DFT results

CsLi2P (No. 59) was studied in BSE on r²SCAN, where its linear dichroism of the P K edge equals 0.19 Mb and its depth of the P K edge's first peak under the conduction band by the Bethe-Salpeter equation equals -2.9 eV.
Within BSE on r²SCAN, marcasite-type FeP2 is found to have a linear dichroism of the P K edge of 0.38 Mb and a depth of the P K edge's first peak under the conduction band by the Bethe-Salpeter equation of -1.7 eV.
Within BSE on r²SCAN, KNa2P (Pmmn) is found to have a linear dichroism of the P K edge of 0.21 Mb and a depth of the P K edge's first peak under the conduction band by the Bethe-Salpeter equation of -1.2 eV.